Simulation summary

At the HSE06 level, a K_i⁰ center in KAlS2 (C2) (simulation box of 32 atoms) (remark: doubtful: the moment doesn't fit the electron count, so bands are partly filled on this k-mesh) shows a theoretical largest Eg near the Fermi energy of 3.832 eV, a theoretical energy gap between occupied and unoccupied states of 0.000 eV, a total spin moment ms of the cell of 0.750 μ_B and a max. atomic spin moment ms of 0.031 μ_B.

At the rVV10 level, PbBiO2F (P21/m) shows an electron band mass of 0.54 m_0.

At the r2SCAN level, the (0001) surface of Hf3ZrIn3 (P63/m) (7.5 Å film) shows an electronic DOS in a window of about ±0.2 eV centered on the Fermi energy of 1.071 states/eV per atom.

At the PBEsol level, a (001)-oriented surface of Y3Te2Se (I4/mmm) (d_slab = 9.1 Å) shows an electronic DOS in a window of about ±0.2 eV centered on the Fermi energy of 0.411 states/eV per atom.

At the r2SCAN+rVV10 level, a Mo_Al center in V3Al (Pm-3n) (substitution level 1/8) shows an electronic DOS in a window of about ±0.4 eV centered on the Fermi energy of 1.216 states/eV per atom, an electron spin polarization in an energy window around EF of -6.62 %, a total spin moment ms of the cell of 7.788 μ_B and a max. atomic spin moment ms of 0.278 μ_B.

According to r2SCAN+rVV10, MgCu5 (C2/m) has a ΔHf of 0.00 eV per atom.

At the PBEsol level, a (100)-oriented surface of FeCo5Zn2 (I4/mmm) (d_slab = 3.9 Å) shows a net magnetic moment μ of 1.37 μB/atom.

At the PBEsol+DMFT level, a V_Co⁰ center in YCo2P2 (P-3m1) (simulation box of 30 atoms) shows a largest lasting magnetic moment of any d shell in the paramagnetic regime of 0.154 μ_B and a largest equal-time local magnetic moment of any d shell of 1.418 μ_B.